Simulation summary

- ordered In₀.₅Ga₀.₅N (P3m1), N-site C (next to 4 Ga), doped with 6.25% carbon, biaxially strained by +2.4% in the ordered crystal's own (0001) plane: DFT-PBEsol (remark: doubtful) total spin moment m_s of the cell 0.242 Bohr magnetons, largest local magnetic moment (spin contribution) 0.038 Bohr magnetons
- ordered Sc₀.₇₅Al₀.₂₅N (Cmmm), neutral Al monovacancy, supercell of 32 atoms: AM05 (remark: doubtful: the moment doesn't fit the electron count, so bands are partly filled on this k-mesh) total spin moment m_s of the cell 0.787 Bohr magnetons, largest local magnetic moment (spin contribution) 0.106 Bohr magnetons
- ordered Ge₁.₅Si₁.₅N₄ (Pm), neutral Ge monovacancy (site 2 of 3), supercell of 28 atoms: DFT-PBEsol (remark: doubtful: the moment doesn't fit the electron count, so bands are partly filled on this k-mesh) total spin moment m_s of the cell 3.818 Bohr magnetons, largest local magnetic moment (spin contribution) 0.333 Bohr magnetons
- strontium dihydride (Fm3̄m), neutral H monovacancy, supercell of 24 atoms: revPBE (remark: doubtful: the moment doesn't fit the electron count, so bands are partly filled on this k-mesh) total spin moment m_s of the cell 0.778 Bohr magnetons, largest local magnetic moment (spin contribution) 0.021 Bohr magnetons
- hausmannite (manganomanganic oxide), Mn-site Cu (site 1 of 2), 1 in every 12 substituted: DFT-PBE (remark: not the ground state) total spin moment m_s of the cell 46 Bohr magnetons, largest local magnetic moment (spin contribution) 3.723 Bohr magnetons
- ordered Hf₀.₇₅Zr₀.₂₅O₂ (Pmm2), O-site N (site 3 of 6), 6.25% N-doped: DFT-PBEsol total spin moment m_s of the cell 1 Bohr magnetons, largest local magnetic moment (spin contribution) 0.495 Bohr magnetons
- ordered Ge₀.₂₅Si₀.₇₅O₂ (C2/m), neutral Si monovacancy (site 2 of 2), supercell of 36 atoms: DFT-PBE (remark: doubtful: the moment doesn't fit the electron count, so bands are partly filled on this k-mesh) total spin moment m_s of the cell 3.476 Bohr magnetons, largest local magnetic moment (spin contribution) 0.402 Bohr magnetons
- ZnAl₂SiO₆ (P3̄m1), neutral Zn monovacancy, supercell of 40 atoms: PBE+D3(BJ) total spin moment m_s of the cell 1.997 Bohr magnetons, largest local magnetic moment (spin contribution) 0.219 Bohr magnetons
- tin monocarbide (P6₃mc), neutral C monovacancy (site 4 of 4), supercell of 48 atoms: r²SCAN+D3(BJ)-ATM (remark: doubtful) total spin moment m_s of the cell 0.250 Bohr magnetons, largest local magnetic moment (spin contribution) 0.011 Bohr magnetons
- ordered Cd₀.₅Zn₀.₅O (P3m1), O-site N (next to 3 Cd and 1 Zn), doped with 25% nitrogen, biaxially strained by -2.4% in the ordered crystal's own (0001) plane: MS2 (remark: doubtful) total spin moment m_s of the cell 1 Bohr magnetons, largest local magnetic moment (spin contribution) 0.342 Bohr magnetons
- spinel cadmium indium oxide, neutral Cd monovacancy, supercell of 28 atoms: PBE+D3(BJ) total spin moment m_s of the cell 2 Bohr magnetons, largest local magnetic moment (spin contribution) 0.477 Bohr magnetons
- InAl₂Sb₂As (P3m1), Sb-site S (next to 4 Al), 1 in every 8 substituted: DFT (LDA) (remark: doubtful) total spin moment m_s of the cell 0.060 Bohr magnetons, largest local magnetic moment (spin contribution) 0.014 Bohr magnetons
- In5P2As3 (Cm), neutral In-on-As antisite (site 3 of 3), 30-atom cell: DFT-r2SCAN (remark: doubtful: the moment doesn't fit the electron count, so bands are partly filled on this k-mesh) total spin moment m_s of the cell 0.695 Bohr magnetons, largest local magnetic moment (spin contribution) 0.114 Bohr magnetons
- PbSi₂N₄ (I4̄2d), Pb-site Ga, 1 in every 4 substituted: DFT-PBE (remark: doubtful) total spin moment m_s of the cell 0.999 Bohr magnetons
- rhombohedral zinc thioindate (R3m), neutral Zn monovacancy, supercell of 28 atoms: RPBE+D3 total spin moment m_s of the cell 2 Bohr magnetons, largest local magnetic moment (spin contribution) 0.348 Bohr magnetons
- fluorite calcium difluoride, F-site O, 1 in every 16 substituted: DFT-PBEsol total spin moment m_s of the cell 1 Bohr magnetons, largest local magnetic moment (spin contribution) 0.792 Bohr magnetons
- Sn₂GeSiO₈ (Cmm2), neutral Sn monovacancy (site 1 of 2), supercell of 24 atoms: DFT-PBE total spin moment m_s of the cell 3.966 Bohr magnetons, largest local magnetic moment (spin contribution) 0.392 Bohr magnetons
- GeSi₂N₄ (Pm), neutral Ge monovacancy (site 1 of 2), supercell of 28 atoms: DFT-PBEsol total spin moment m_s of the cell 4 Bohr magnetons, largest local magnetic moment (spin contribution) 0.681 Bohr magnetons
- alpha-beryllium dichloride, Cl-site Se, 25% Se-doped: DFT (LDA) total spin moment m_s of the cell 1 Bohr magnetons, largest local magnetic moment (spin contribution) 0.404 Bohr magnetons
- ZrSnSe₄ (P3̄m1), Sn-site Bi, 1 in every 4 substituted: PBE0 (remark: doubtful) total spin moment m_s of the cell 0.500 Bohr magnetons, largest local magnetic moment (spin contribution) 0.051 Bohr magnetons
- rock-salt YN (Fm-3m), neutral N vacancy, 32-atom cell: DFT-PBE (remark: doubtful) total spin moment m_s of the cell 0.173 Bohr magnetons, largest local magnetic moment (spin contribution) 0.004 Bohr magnetons
- lead(II) titanate (Pm), Pb-site Ga, 1 in every 6 substituted: DFT-PBE (remark: doubtful) total spin moment m_s of the cell 1 Bohr magnetons, largest local magnetic moment (spin contribution) 0.368 Bohr magnetons
- ordered AlTe₀.₅Se₀.₅ (P3m1), Te-site I (site 1 of 2), 1 in every 8 substituted: r²SCAN+D3(BJ) total spin moment m_s of the cell 1 Bohr magnetons, largest local magnetic moment (spin contribution) 0.061 Bohr magnetons
- Ba2ZrSnO6 (P4/mmm), P substituting for O (next to 2 Zr), 1 in 24: SCAN total spin moment m_s of the cell 1 Bohr magnetons, largest local magnetic moment (spin contribution) 0.327 Bohr magnetons
- ordered Mg₀.₂₅Zn₀.₇₅S (P3m1), neutral Zn monovacancy (site 1 of 3), supercell of 32 atoms: DFT-r2SCAN (remark: doubtful: the moment doesn't fit the electron count, so bands are partly filled on this k-mesh) total spin moment m_s of the cell 1.799 Bohr magnetons, largest local magnetic moment (spin contribution) 0.254 Bohr magnetons
- silicon(IV) oxide (C222₁), neutral F interstitial, supercell of 36 atoms: DFT (LDA) total spin moment m_s of the cell 1 Bohr magnetons, largest local magnetic moment (spin contribution) 0.305 Bohr magnetons
- SnGeO4 (Cmmm), N substituting for O (next to 1 Ge and 2 Sn), 1 in 16: DFT-PBEsol total spin moment m_s of the cell 1 Bohr magnetons
- ordered Sn₀.₂Si₀.₈C (R3m), C-site As (site 2 of 5), 1 in every 15 substituted: DFT-PBE (remark: doubtful) total spin moment m_s of the cell 0.123 Bohr magnetons, largest local magnetic moment (spin contribution) 0.005 Bohr magnetons
- HfVO₄ (Cmmm), neutral Hf-on-vanadium antisite defect, supercell of 24 atoms: DFT-PBEsol total spin moment m_s of the cell 3 Bohr magnetons, largest local magnetic moment (spin contribution) 1.188 Bohr magnetons
- cubic indium monoarsenide (F4̄3m), neutral As monovacancy, supercell of 32 atoms: DFT-PBE (remark: doubtful: the moment doesn't fit the electron count, so bands are partly filled on this k-mesh) total spin moment m_s of the cell 0.748 Bohr magnetons, largest local magnetic moment (spin contribution) 0.043 Bohr magnetons
- antifluorite dilithium selenide (Fm3̄m), Se-site Cl, 1 in every 16 substituted: r²SCAN+D4 (remark: doubtful) total spin moment m_s of the cell 0.083 Bohr magnetons, largest local magnetic moment (spin contribution) 0.001 Bohr magnetons
- rhombohedral BiAlO3 (R3c), Hg substituting for Al, 1 in 8: DFT-PBE total spin moment m_s of the cell 1 Bohr magnetons, largest local magnetic moment (spin contribution) 0.209 Bohr magnetons